Calculated properties

| crystal | space group | method | result |
|---|---|---|---|
| InPd₈Y₃ | R3m, No. 160 | r2SCAN | interband ε2 at 0.5 eV 65; interband ε2 at 0.75 eV 46; interband ε2 at 1 eV 35; interband ε2 at 1.25 eV 28; interband ε2 at 1.5 eV 24; interband ε2 at 2 eV 23 |
| Fe₅Ir₄Ni | P4/mmm, No. 123 | r2SCAN | closest Fe–Ni contact distance 2.48 Å; closest Fe–Ir contact distance 2.57 Å |